Simulation summary

formula  space group  system  theory  remark  result
monoclinic CoCu$_{2}$  C2/m  -  PET-OMat-S (machine-learned potential)  -  formation energy 0.15 eV per atom
Hg2Zn3Se4Te  R3m  -1% biaxial strain in the (0001) plane  r2SCAN  -  volume 26.2 Å³ per atom
LaInF6  Fm-3m  -1% biaxial strain in the (001) plane  WC  -  volume 20.8 Å³ per atom
RbAu2PTe4  I222  -  rev-vdW-DF2  doubtful: it relaxed to a cell whose proportions differ from the given one's by over 8%; without LO-TO splitting  highest zone-center phonon 316 cm⁻¹